DFT results

LDA on r2SCAN+rVV10 geometries predicts that an unsupported 6-cation-layer (010) slab cleaved from ferroelectric o-HfO<sub>2</sub> (Pca21) (polar axis c, 2×1 cell, bare, doped with 2 Gd for Hf and 1 O vacancy per 53 Å² cell, dopants in the second cation layer at the face with the higher vacuum level before doping) (remark: the same calculation in r2SCAN+rVV10 missed its lab check; includes the doped film's leaving its phase with the dopants in the middle) has a ΔE<sub>seg</sub> with respect to the film centre (negative favours segregation) of 0.186 eV per Gd.
PBEsol on r2SCAN+rVV10 geometries predicts that a vacuum-separated Hf<sub>0.5</sub>Zr<sub>0.5</sub>O<sub>2</sub> (001) slab containing 6 cation layers and constructed from the monoclinic structure (space group P21/c) (Hf and Zr in alternate planes, 2×1 cell, bare, doped with 2 Gd for Hf and 1 O vacancy per 53 Å² cell, dopants in the outermost cation layer at the face with the lower vacuum level before doping) (remark: the same calculation in r2SCAN+rVV10 missed its lab check) has a ΔE<sub>seg</sub> with respect to the film centre (negative favours segregation) of -0.790 eV per Gd.